Calculated properties

Calculations on Hf₂Co₂In in P4/mbm, tetragonal with DFT (PBEsol) yield a lowest optical phonon frequency at Γ (imaginary shown as negative) of 79.41 cm-1.